rhombohedral AlBiO3 (space group R3m, No. 160), (0001) biaxial strain, ε∥ = +3%, ε⊥ = 0 | r²SCAN | mean electron mass 0.35 m_e
tetragonal PbTiSr2O6 (space group P4/mmm, No. 123) | r²SCAN | mean electron mass 0.22 m_e
rhombohedral CuAgBr2 (space group R3m, No. 160), +2.25% strain applied along the [0001] axis | revPBE | mean electron mass 0.21 m_e
orthorhombic ZnBa2S3 (space group Pnma, No. 62), (001) plane strained biaxially by -0.5% | PBE | mean electron mass 0.57 m_e
rhombohedral ordered RuGe0.25Si0.75 (space group R3, No. 146) | r²SCAN (remark: doubtful: the gap is so narrow that the bands may be inverted) | mean electron mass 1.16 m_e
stephanite (Ag5SbS4), (010) plane strained biaxially by -1% | PBEsol | mean electron mass 0.48 m_e
cubic BaTiO3 (space group Pm-3m), -2.4% biaxial strain in the (001) plane | rSCAN | mean electron mass 0.61 m_e; vs experiment: BaTiO3 (P4mm): electron mass 6.5 m_e (n-type)
orthorhombic AlB7N8 (space group Cmm2, No. 35), -2% strain applied along the [001] axis | GFN1-xTB (tight binding) (remark: doubtful: it relaxed to a cell whose proportions differ from the given one's by over 8%) | mean electron mass 1.19 m_e
S (space group P3221) | revPBE+D3 | mean electron mass 1.17 m_e
In2GaAlO6 (space group P-6m2), +1.6% uniaxial strain along [0001], other dimensions held | PBE | mean electron mass 0.21 m_e
Ca2SbF (space group R-3m) | LDA | mean electron mass 0.26 m_e
monoclinic ordered Sn0.5Si0.5Se2 (space group C2, No. 5) | PBEsol | mean electron mass 0.36 m_e
orthorhombic Ti2HfPb3O9 (space group Cmmm, No. 65) | PBE (remark: doubtful) | mean electron mass 0.77 m_e
TiO2 (anatase), (001) plane strained biaxially by +2.4% | PBEsol | mean electron mass 0.56 m_e; vs experiment: unstrained TiO2 (anatase, I41/amd): electron mass 1 m_e (single crystal)
orthorhombic AlLaO3 (space group Imma, No. 74) | PBEsol | mean electron mass 0.62 m_e
Zn2SnGeN4 (space group Pc) | LDA (remark: doubtful: the differences between the cells may be largely numerical noise or rounding) | mean electron mass 0.10 m_e
tetragonal NbK3O8 (space group I-42m, No. 121) | GLLB-SC | mean electron mass 4.28 m_e
tetragonal ordered Ga0.6Al0.4N (space group I-4m2, No. 119), +0.5% strain applied along the [001] axis | PBE | mean electron mass 0.21 m_e
rhombohedral GaAlO3 (space group R3c, No. 161), (0001) biaxial strain, ε∥ = +3.6%, ε⊥ = 0 | r²SCAN | mean electron mass 0.32 m_e
monoclinic ordered Sc0.125Ga0.5Al0.375N (space group Pm, No. 6) | r²SCAN | mean electron mass 0.26 m_e
wurtzite CdTe (space group P6_3mc, No. 186), (0001) biaxial strain, ε∥ = +3%, ε⊥ = 0 | PBE | mean electron mass 0.04 m_e; vs experiment: unstrained CdTe (F-43m): electron mass 0.11 m_e (298 K)
Mg3Cd2Zn3O8 (space group P3m1), -3% uniaxial strain along [1-100] | PBE+D3 | mean electron mass 0.19 m_e
tetragonal ordered Ba0.5Ca0.5HfO3 (space group P4/mmm, No. 123), lattice parameters set to BaCaTi2O6 values | r²SCAN | mean electron mass 0.45 m_e
rhombohedral HfBi2PbO6 (space group R32, No. 155), at 6 GPa | mBJ | mean electron mass 1.65 m_e
trigonal ordered SnS1.5Se0.5 (space group P3m1, No. 156), (0001) biaxial strain, ε∥ = +1%, ε⊥ = 0 | optB88-vdW | mean electron mass 0.36 m_e
rhombohedral ordered In0.4Ga0.4Al0.2P (space group R3m, No. 160) | RPBE | mean electron mass 0.13 m_e
GeBiSbTe4, two-dimensional structure | PBEsol | mean electron mass 0.09 m_e
hexagonal NbLiO2 (space group P6_3/mmc, No. 194), -3.6% strain applied along the [0001] axis | LDA | mean electron mass 1.49 m_e
monoclinic In2GeSiO7 (space group Cm, No. 8) | LDA | mean electron mass 0.29 m_e
β-ZrNI, (0001) plane strained biaxially by -1% | PBE+D3(BJ) | mean electron mass 0.87 m_e
cubic perovskite SnPbO3 | PBE | mean electron mass 0.23 m_e
monoclinic InScO3 (space group Cc, No. 9), lattice parameters set to ScBiO3 values | r²SCAN+rVV10 | mean electron mass 0.37 m_e